Simulation summary

| formula | system | method | remark | 0 K thermochemical threshold energy [eV] |
|---|---|---|---|---|
| gas-phase dissociative ionization e⁻ + Se(OH)(OiPr) → Se(OH) + OiPr⁺ (rearranged) + 2 e⁻ | - | r2SCAN-D4//ωB97X-D3(BJ) | not checked against measurements | 8.04 |
| gas-phase dissociative ionization e⁻ + InMe2(NHtBu) → InMe2 + NHtBu⁺ (rearranged) + 2 e⁻ | - | r2SCAN-D4//ωB97X-D3(BJ) | not checked against measurements | 7.79 |
| the gas-phase dissociative electron attachment e⁻ + BF3(NH3) → BF2(NH3) + F⁻ | - | CCSD(T)//ωB97X-D3(BJ) | not checked against measurements | 4.07 |
| gas-phase ion-pair formation e⁻ + SiMeF3 → SiMeF2⁺ + F⁻ + e⁻ | - | ωB97M-V//ωB97X-D3(BJ) | not checked against measurements | 11.27 |
| Ti(OH)⁺ + F + 2e⁻ channel in electron ionization of gaseous TiF(OH) | - | r2SCAN-D4//ωB97X-D3(BJ) | not checked against measurements; an electronic state is unsure | 13.03 |
| gas-phase dissociative electron attachment e⁻ + ZrCl3(acac) → ZrCl3⁻ + acac | acac: acetylacetonato | ωB97M-V//ωB97X-D3(BJ) | not checked against measurements; a ground state's spin is unsure | 3.72 |
| MoCl(CO)2⁺ + Cl + 2e⁻ channel in electron ionization of gaseous MoCl2(CO)2 | - | PBE0-D3(BJ)//ωB97X-D3(BJ) | not checked against measurements; a ground state's spin is unsure | 11.93 |
| the gas-phase dissociative electron attachment e⁻ + SiS2 → SiS + S⁻ | - | PBE0-D3(BJ)//ωB97X-D3(BJ) | not checked against measurements | 1.49 |